First-principles data

orthorhombic ordered Sn$_{0.5}$Ge$_{0.5}$N [Ima2], (010) face, slab thickness = 11.7 Å by PET-OMat-S (machine-learned potential) => E$_{surf}$ 0.96 J/m^2
orthorhombic GaB$_2$N$_3$ [Imm2], (100) face, slab thickness = 8.2 Å by rSCAN (remark: doubtful: it includes the strain energy of another functional's geometry) => E$_{surf}$ 1.63 J/m^2
orthorhombic BaSrBi intermetallic [Imm2], (010) face, slab thickness = 5.3 Å by PBE => E$_{surf}$ 0.33 J/m^2
rhombohedral SnCdTe$_2$ (tin cadmium telluride) [R-3m], (11-20) face, slab thickness = 4.4 Å by PET-OMat-S (machine-learned potential) => E$_{surf}$ 0.08 J/m^2
trigonal CoAgAl intermetallic [P3m1], (11-20) face, slab thickness = 5.6 Å by r2SCAN (remark: doubtful: it includes the strain energy of another functional's geometry) => E$_{surf}$ 1.25 J/m^2
MoSi2-type Ti2Zn [I4/mmm], (001) surface, 10.7 Å film by r2SCAN (remark: doubtful: it includes the strain energy of another functional's geometry) => E$_{surf}$ 2.50 J/m^2
monoclinic ordered CdS$_{0.75}$Se$_{0.25}$ [Cm], (010) face, slab thickness = 4.2 Å by PBE+D3 => E$_{surf}$ 0.48 J/m^2
trigonal ordered Cd$_{0.5}$Zn$_{0.5}$Se [P3m1], (11-20) face, slab thickness = 6.2 Å by r2SCAN => E$_{surf}$ 0.34 J/m^2
L12 MnNi3 [Pm-3m], (111) surface, 4.1 Å film by RPBE (remark: doubtful: it includes the strain energy of another functional's geometry) => E$_{surf}$ 1.74 J/m^2
CdZnS2 [R3m], (11-20) surface, 8.0 Å film by PBE => E$_{surf}$ 0.32 J/m^2
orthorhombic Ti$_2$NbN$_3$ (titanium niobium nitride) [Immm], (001) face, slab thickness = 4.5 Å by PBEsol => E$_{surf}$ 2.90 J/m^2
AlSc4N5 [I4/m], (100) surface, 13.9 Å film by PET-OMat-S (machine-learned potential) => E$_{surf}$ 1.58 J/m^2
geversite (PtSb$_2$), (001) face, slab thickness = 9.8 Å by MACE-MPA-0 (machine-learned potential) => E$_{surf}$ 0.62 J/m^2
tetragonal Sc$_2$YN$_3$ (scandium yttrium nitride) [I4/mmm], (110) face, slab thickness = 9.3 Å by PET-OMat-S (machine-learned potential) => E$_{surf}$ 0.96 J/m^2
Nb5Se2S2 [C2/m], (001) surface, 20.8 Å film by PET-MAD-S 1.6 (machine-learned potential) => E$_{surf}$ 0.70 J/m^2
CuPt-ordered In$_{0.5}$Al$_{0.5}$P [R3m], (11-20) face, slab thickness = 6.1 Å by PBE => E$_{surf}$ 0.73 J/m^2
bcc Fe, (001) face, slab thickness = 8.4 Å by WC (remark: doubtful: it includes the strain energy of another functional's geometry) => E$_{surf}$ 3.07 J/m^2 [measured: Fe (Im-3m): mean surface energy = 2.1 J/m² (generally measured just below the melting point)]
monoclinic ZrTa$_5$C$_6$ (zirconium tantalum carbide) [C2/m], (100) face, slab thickness = 4.8 Å by PET-MAD-S 1.6 (machine-learned potential) => E$_{surf}$ 3.97 J/m^2
beta-Lu$_2$Si$_2$O$_7$, (110) face, slab thickness = 15.8 Å by PBEsol => E$_{surf}$ 1.07 J/m^2
trigonal CoNiAl intermetallic [P3m1], (11-20) face, slab thickness = 5.2 Å by EAM (force field) => E$_{surf}$ 2.76 J/m^2
Al3PAs2 [I-4m2], (100) surface, 9.9 Å film by LDA => E$_{surf}$ 0.96 J/m^2
orthorhombic ordered Ta$_{0.25}$Nb$_{0.75}$Ru [Cmmm], (010) face, slab thickness = 17.8 Å by r2SCAN (remark: doubtful: it includes the strain energy of another functional's geometry) => E$_{surf}$ 3.08 J/m^2
cubic TlCl (thallium chloride) [Fm-3m], (001) face, slab thickness = 16.3 Å by WC (remark: doubtful: it includes the strain energy of another functional's geometry) => E$_{surf}$ 0.08 J/m^2
cubic Pt$_3$Au intermetallic [Pm-3m], (111) face, slab thickness = 9.3 Å by EAM (force field) => E$_{surf}$ 1.69 J/m^2